Relaxed structures from a DFT study of the aqueous cleavage of the Si-O bond of Si(OH)3-OSiH3 (a cluster model of SiO2) by HF2⁻; 6 further explicit waters

They can include metastable forms and fragments. Learned potentials proposed many of the starting structures.

The reactants' complex (2 F, 19 H, 10 O and 2 Si atoms, charge -1, singlet), relaxed in B3LYP-D4 in a continuum of water:
33
pbc="F F F"
O -0.886 1.013 0.743
Si -0.715 -0.494 1.357
O 0.719 -1.146 0.908
O -1.909 -1.494 0.893
O -0.803 -0.378 2.981
Si 0.011 0.004 4.36
F 2.928 1.223 -1.307
F 3.345 -0.765 -2.399
O -0.717 -0.582 -2.879
O 0.28 1.621 -1.523
O -3.053 -0.85 -1.433
O 2.853 0.401 1.205
O 1.092 -2.163 -1.658
O -3.408 1.66 -0.263
H -0.4 1.246 -0.111
H 1.537 -0.586 1.052
H -2.347 -1.319 0.011
H 0.885 -1.126 4.758
H -0.985 0.263 5.424
H 0.844 1.213 4.144
H 3.168 0.156 -1.907
H -0.675 -0.689 -3.841
H -3.307 2.443 -0.824
H -0.044 0.901 -2.112
H 1.257 1.493 -1.467
H -3.277 0.07 -1.166
H -2.272 -0.758 -2.03
H 2.654 1.146 1.792
H 2.92 0.792 0.297
H 0.958 -1.859 -0.731
H 1.934 -1.743 -1.933
H -0.061 -1.229 -2.5
H -2.528 1.537 0.163

The products' complex (2 F, 19 H, 10 O and 2 Si atoms, charge -1, singlet), relaxed in B3LYP-D4 in a continuum of water:
33
pbc="F F F"
O -0.791 0.267 -1.972
Si -0.922 1.786 -1.407
O 0.327 2.744 -1.782
O -1.207 1.844 0.191
O 2.644 1.457 -1.487
Si 3.73 1.671 -0.258
F -2.204 2.414 -2.158
F 1.507 -0.72 -1.987
O -2.52 -1.572 -0.88
O -3.035 0.228 1.197
O -1.285 -0.969 2.975
O 0.76 0.638 1.922
O 1.499 -1.599 0.513
O -0.951 -2.886 0.94
H 0.133 -0.168 -2.001
H 1.243 2.365 -1.682
H -1.935 1.264 0.578
H 5.039 2.098 -0.816
H 3.23 2.738 0.643
H 3.912 0.411 0.501
H 2.271 0.535 -1.696
H -3.103 -1.977 -1.538
H -1.92 -0.965 -1.377
H -3.042 -0.453 0.488
H -2.5 -0.187 1.918
H -0.536 -0.377 2.73
H -1.17 -1.744 2.382
H 0.17 1.133 1.319
H 1.083 -0.127 1.381
H 1.51 -1.331 -0.439
H 0.679 -2.128 0.624
H -1.556 -2.54 0.238
H -1.06 -3.849 0.939

An intermediate (2 F, 19 H, 10 O and 2 Si atoms, charge -1, singlet), relaxed in B3LYP-D4 in a continuum of water:
33
pbc="F F F"
O -2.532 1.923 -1.28
Si -1.206 0.981 -0.864
O 0.292 1.211 -1.625
O -1.4 -0.269 0.251
O -0.758 2.132 0.396
Si -1.581 3.314 1.169
F -1.582 -0.151 -2.106
F 0.841 -2.58 1.84
O 1.598 1.469 1.756
O -0.329 -0.323 2.814
O 0.516 -3.158 -2.158
O 1.926 -0.868 -2.045
O 2.596 -0.891 0.687
O -0.756 -2.728 0.072
H -3.062 1.552 -1.999
H 0.83 1.88 -1.177
H -1.11 -0.1 1.178
H -0.751 3.76 2.319
H -2.887 2.841 1.698
H -1.828 4.495 0.3
H -0.013 -2.719 0.865
H 1.978 0.678 1.303
H 0.832 1.743 1.203
H 0.372 0.345 2.649
H 0.099 -1.175 2.563
H 1.047 -2.322 -2.234
H -0.076 -3.161 -2.927
H 2.588 -0.642 -2.715
H 1.318 -0.083 -1.978
H 2.417 -0.933 -0.278
H 1.982 -1.547 1.094
H -1.075 -1.754 0.038
H -0.287 -2.92 -0.808
